Calculated properties

r2SCAN meta-GGA gives La3NiIr2Sn3 (#189) an interband ε2 (3 eV) of 18 and an interband ε2 (5 eV) of 9.9.
r2SCAN meta-GGA gives YPt8 (#139) an interband ε2 (3 eV) of 14 and an interband ε2 (5 eV) of 7.1.
r2SCAN meta-GGA predicts that Ca3Mg2In4 (C2/m) has an interband ε2 (3 eV) of 12 and an interband ε2 (5 eV) of 3.6.
r2SCAN meta-GGA gives FeCu5Ga2 (#123) an interband ε2 (3 eV) of 10 and an interband ε2 (5 eV) of 7.3.
r2SCAN meta-GGA predicts that FeNiIrZn (#119) has an interband ε2 (3 eV) of 16 and an interband ε2 (5 eV) of 7.0.
r2SCAN meta-GGA predicts that NiPdPtGa (#216) has an interband ε2 (0.5 eV) of 88, an interband ε2 (0.75 eV) of 63, an interband ε2 (1 eV) of 41, an interband ε2 (1.25 eV) of 26, an interband ε2 (1.5 eV) of 19 and an interband ε2 (2 eV) of 12.
r2SCAN meta-GGA predicts that Tc3Pd (#194) has an interband ε2 (3 eV) of 37 and an interband ε2 (5 eV) of 9.5.
r2SCAN meta-GGA predicts that NiGa4 (#229) has an interband ε2 (3 eV) of 13 and an interband ε2 (5 eV) of 5.8.
r2SCAN meta-GGA predicts that ScNi4Zn8 (#139) has an interband ε2 (3 eV) of 16 and an interband ε2 (5 eV) of 6.3.
r2SCAN meta-GGA predicts that Ir2SnSi (#59) has an interband ε2 (0.5 eV) of 25, an interband ε2 (0.75 eV) of 13, an interband ε2 (1 eV) of 14, an interband ε2 (1.25 eV) of 19, an interband ε2 (1.5 eV) of 22 and an interband ε2 (2 eV) of 15.
r2SCAN meta-GGA gives InGaRhS4 (#74) an interband ε2 (0.5 eV) of 13, an interband ε2 (0.75 eV) of 11, an interband ε2 (1 eV) of 12, an interband ε2 (1.25 eV) of 8.1, an interband ε2 (1.5 eV) of 4.2 and an interband ε2 (2 eV) of 3.5.
r2SCAN meta-GGA gives SrPtAs (#194) an interband ε2 (0.5 eV) of 1.0, an interband ε2 (0.75 eV) of 0.60, an interband ε2 (1 eV) of 1.9, an interband ε2 (1.25 eV) of 15, an interband ε2 (1.5 eV) of 30 and an interband ε2 (2 eV) of 6.3.
r2SCAN meta-GGA gives CaMgRu2Ge2 (P4mm) an interband ε2 (0.5 eV) of 5.5, an interband ε2 (0.75 eV) of 8.1, an interband ε2 (1 eV) of 16, an interband ε2 (1.25 eV) of 28, an interband ε2 (1.5 eV) of 22 and an interband ε2 (2 eV) of 17.
r2SCAN meta-GGA gives Sc2WIr5B2 (#127) an interband ε2 (0.5 eV) of 28, an interband ε2 (0.75 eV) of 14, an interband ε2 (1 eV) of 17, an interband ε2 (1.25 eV) of 18, an interband ε2 (1.5 eV) of 18 and an interband ε2 (2 eV) of 24.
r2SCAN meta-GGA gives Pt3Sb2S2 (#199) an interband ε2 (3 eV) of 11 and an interband ε2 (5 eV) of 6.4.
r2SCAN+rVV10 gives Ba3LaSe4 (#65) an interband ε2 (3 eV) of 0.40 and an interband ε2 (5 eV) of 5.4.